1. amorphous HfO2 with 6.7 OH per nm², reaction [C6H5N]H* + Hf(OtBu)4 → [C6H5N]Hf(OtBu)3* + tBuOH (Hf(OtBu)4 = tetrakis(tert-butoxo)hafnium) at a full inhibitor layer of aniline (bound by aniline + OH* → C6H6N* + H2O; 4.2 per nm²), 1.19 nm² cell: ωB97M-V//r2SCAN+rVV10 (remark: not checked against measurements; one patch of a glass that a learned potential made) reaction energy including product desorption, relative to the separated reactants 1.88 eV
2. *CH2CHCHCH → *CHCHCHCH + *H on t-MoSi2(112) (tetragonal phase, Si-terminated): optB88-vdW//rev-vdW-DF2 (remark: not checked against measurements) reaction energy at infinite separation of the adsorbed species 0.33 eV
3. a-SiO2 slab with 4.1 surface OH per nm², reaction O-H* + IMe → O* and (IMe·H)* (IMe = 1,3-dimethylimidazol-2-ylidene), supercell area of 1.45 nm²: r2SCAN+rVV10 (remark: not checked against measurements; one patch of a glass that a learned potential made; the reference surface relaxed to a lower form; the slab has a lower form) ΔE_r for forming the adsorbed products from the non-interacting reactants -2.14 eV
4. amorphous Si3N4 with 4.3 NH2 and 4.3 NH per nm², reaction Ru(tmm)(CO)3 → Ru(tmm)(CO)2* + CO (Ru(tmm)(CO)3 = tricarbonyl(trimethylenemethane)ruthenium) at a full inhibitor layer of HCOOH (bound by HCOOH + NH2* → CHO2* + NH3; 4.3 per nm²), 1.16 nm² cell: HSE06-D3(BJ)//r2SCAN+rVV10 (remark: not checked against measurements; its edge-sharing tetrahedra may be unusually reactive; one patch of a glass that a learned potential made; the slab has a lower form) ΔE_r for forming the adsorbed products from the non-interacting reactants 0.49 eV, reaction energy including product desorption, relative to the separated reactants 0.82 eV